{"compound": "Nb(CH3O)* + H* → Nb* + CH3OH* step on the Si-terminated (10-12) facet of NbSi2", "method": "rev-vdW-DF2", "remark": "a much lower path may exist", "length of the breaking Nb-O bond in the transition state [Å]": 3.52, "transition-state O–H distance for the bond being formed [Å]": 1.36, "magnitude of the imaginary vibrational wavenumber at the saddle point, slab kept rigid [cm^-1]": 1313, "total net Bader charge of the adsorbed species in the TS geometry [e]": 0.08, "ΔE_ZPE‡ for the forward reaction [eV]": -0.08}